Calculated properties

[rVV10] HfSeHI (Cm): highest Gamma-point phonon wavenumber of the calculated cell = 1039 cm-1